First-principles data

With DD-r2SCAN, we obtain for a magnesium substitutional on silicon adjacent to a carbon substitutional on oxygen in quartz (SiO2) (P3221) (in its lowest form at each charge) (remark: depends on the cell's size; not checked against measurements) a trace of the relaxation volume tensor for q = +1, E_F at the VBM of -33.1 Å^3 and a relaxation volume at charge +1, Fermi level at the bottom of the conduction band of -12.4 Å^3. Calculations on a scandium substitutional on aluminum in alpha-Al2O3 (R-3c) (in its lowest form at each charge) with DD-r2SCAN (remark: not checked against measurements) yield a trace of the relaxation volume tensor for q = +1, E_F at the VBM of 9.7 Å^3 and a relaxation volume at charge +1, Fermi level at the bottom of the conduction band of 17.8 Å^3. With r2SCAN meta-GGA, we obtain for bromine interstitial migration in NiSi (Pnma) (at rest Br takes a site of Si and pushes that atom out, at the highest saddle for diffusion along [010], Br next to 3 Ni and 3 Si, host Ni/Si displaced off the lattice sites) (remark: rough, from a coarse k-mesh) a relaxation volume of 29.0 Å^3. Calculations on a fluorine interstitial adjacent to a gallium substitutional on zirconium in monoclinic ZrO2 (in its lowest form at each charge) with HSE06 hybrid DFT (remark: not checked against measurements) yield a defect relaxation volume for q = 0 of 2.6 Å^3, a biaxial strain coefficient of the formation energy, (001) plane, tensile strain positive, charge state q = 0 of 139 meV/% and a ∂E_form/∂ε for [100] uniaxial loading with free lateral relaxation, tensile strain positive, charge 0 of -5 meV/%. Calculations on Ga substituting for Al at the (111) coherent twin boundary in Al3Sc (Pm-3m) (a mirror twin) with r2SCAN (VASP) yield a relaxation volume far from the fault of -0.2 Å^3. With r2SCAN meta-GGA, we obtain for a rhenium substitutional on tin in rutile SnO2 (P42/mnm) (in its lowest form at each charge) (remark: not checked against measurements) a trace of the relaxation volume tensor for q = +2, E_F at the VBM of -4.8 Å^3 and a relaxation volume at charge +2, Fermi level at the bottom of the conduction band of 12.3 Å^3. Calculations on a nitrogen vacancy adjacent to an yttrium substitutional on aluminum in wurtzite AlN (in its lowest form at each charge) with r2SCAN meta-GGA (remark: not checked against measurements) yield a trace of the relaxation volume tensor for q = +1, E_F at the VBM of 9.4 Å^3, a relaxation volume at charge +1, Fermi level at the bottom of the conduction band of 16.2 Å^3, a dΔE_f/dε for (001) in-plane biaxial strain (positive in tension), q = +1, ε_F = 0 at the VBM of -138 meV/%, a minimum ∂E_form/∂ε over orientations, uniaxial tension along [100] with lateral relaxation, charge state +1, Fermi level at E_v of -65 meV/% and a formation energy change per unit tensile strain under [100] uniaxial stress, highest value over orientations, q = +1, E_F at the valence band maximum of -18 meV/%. Calculations on the oxygen self-interstitial adjacent to a zirconium substitutional on indium in cubic In2O3 (in its lowest form at each charge) with HSE06 hybrid DFT (remark: not checked against measurements) yield a trace of the relaxation volume tensor for q = -1, E_F at the VBM of 7.1 Å^3, a relaxation volume at charge -1, Fermi level at the bottom of the conduction band of 1.2 Å^3, a biaxial strain coefficient of the defect formation energy ((001) plane, tensile positive), lowest value over all orientations, charge state -1, Fermi energy at the valence-band edge of -83 meV/%, a maximum dE_f/dε over defect orientations for biaxial tensile strain in the (001) plane, q = -1, E_F at the VBM of -73 meV/%, a minimum ∂E_form/∂ε over orientations, uniaxial tension along [110] with lateral relaxation, charge state -1, Fermi level at E_v of -53 meV/% and a formation energy change per unit tensile strain under [110] uniaxial stress, highest value over orientations, q = -1, E_F at the valence band maximum of 1 meV/%. Calculations on a manganese substitutional on gallium adjacent to a magnesium substitutional on gallium in wurtzite GaN (in its lowest form at each charge) with DD-r2SCAN (remark: not checked against measurements) yield a trace of the relaxation volume tensor for q = +1, E_F at the VBM of 1.6 Å^3, a relaxation volume at charge +1, Fermi level at the bottom of the conduction band of 7.6 Å^3, a dΔE_f/dε for (001) in-plane biaxial strain (positive in tension), q = +1, ε_F = 0 at the VBM of -76 meV/% and a rate of change of formation energy with axial tensile strain, stress applied along [100] only, charge +1, electron chemical potential at the valence band maximum of -25 meV/%. With DD-r2SCAN, we obtain for an yttrium substitutional on gallium in zincblende GaP (in its lowest form at each charge) (remark: not checked against measurements) a defect relaxation volume for q = 0 of 19.8 Å^3, a biaxial strain coefficient of the formation energy, (001) plane, tensile strain positive, charge state q = 0 of -128 meV/% and a ∂E_form/∂ε for [110] uniaxial loading with free lateral relaxation, tensile strain positive, charge 0 of -63 meV/%. Calculations on a hydrogen interstitial adjacent to a sulfur substitutional on arsenic in zincblende GaAs (in its lowest form at each charge) with r2SCAN meta-GGA yield a defect relaxation volume for q = 0 of 3.2 Å^3, a biaxial strain coefficient of the formation energy, (001) plane, tensile strain positive, charge state q = 0 of -17 meV/%, a strain sensitivity of the defect formation energy under [110] uniaxial tensile stress, signed minimum over orientations (q = 0) of -20 meV/% and a strain derivative of the defect formation energy for uniaxial stress along [110] (tensile strain positive), charge state 0, maximum over defect orientations of 3 meV/%. With r2SCAN meta-GGA, we obtain for a hydrogen interstitial adjacent to a gallium substitutional on germanium in tetragonal GeO2 (in its lowest form at each charge) (remark: not checked against measurements) a defect relaxation volume for q = 0 of 5.1 Å^3, a biaxial strain coefficient of the formation energy, (001) plane, tensile strain positive, charge state q = 0 of -106 meV/%, a strain sensitivity of the defect formation energy under [100] uniaxial tensile stress, signed minimum over orientations (q = 0) of -65 meV/% and a strain derivative of the defect formation energy for uniaxial stress along [100] (tensile strain positive), charge state 0, maximum over defect orientations of 10 meV/%.